Within r²SCAN, cubic Al$_3$GaMn$_4$Nb$_4$Ni$_4$ (P$\bar{4}$3m) is found to have a mean density of states in a window of roughly ±0.4 eV centred on E$_F$ of 0.733 states/eV per atom and a ΔH$_{mix}$ relative to NbMnNiAl (F$\bar{4}$3m) and NbMnNiGa (F$\bar{4}$3m) of -0.197 meV atom⁻¹.
Within PBEsol, VSnPtS6 (Cm) is found to have a mean density of states in a window of roughly ±0.4 eV centred on E$_F$ of 0.434 states/eV per atom, a spin polarization near the Fermi level of 70.26 % and a maximum local spin moment of 1.432 μ_B.
Within HSE06, Y2ZrIr3 (P63/mmc) is found to have a mean density of states in a window of roughly ±0.4 eV centred on E$_F$ of 0.459 states/eV per atom.
Within N12, cubic Cu$_3$MnTe$_4$ (P$\bar{4}$3m) is found to have a mean density of states in a window of roughly ±0.4 eV centred on E$_F$ of 0.524 states/eV per atom, a spin polarization near the Fermi level of 40.51 %, a maximum local spin moment of 2.623 μ_B, an E$_{MCA}$ (positive: easy axis, negative: easy plane) of 0.000 meV atom⁻¹, a uniaxial magnetocrystalline anisotropy constant K$_u$ (positive for easy axis) of 0.000 MJ/m³ and an atomic orbital magnetic moment (most magnetic element) of 0.114 μ_B.
Y3Zn2Al7 (C2/m) was studied in r²SCAN+SOC, where its mean density of states in a window of roughly ±0.4 eV centred on E$_F$ equals 0.333 states/eV per atom.
Within LDA, monoclinic Al$_4$Fe$_8$U (C2/m) (remark: doubtful) is found to have a mean density of states in a window of roughly ±0.4 eV centred on E$_F$ of 1.219 states/eV per atom, a spin polarization near the Fermi level of -16.10 % and a maximum local spin moment of 1.609 μ_B.
Within HSE06, rhombohedral Al$_3$Ga$_2$N$_4$P (R3m) is found to have a mean density of states in a window of roughly ±0.4 eV centred on E$_F$ of 0.046 states/eV per atom.
Within r²SCAN+rVV10, rhombohedral B$_3$V (R$\bar{3}$m) is found to have a mean density of states in a window of roughly ±0.4 eV centred on E$_F$ of 0.196 states/eV per atom.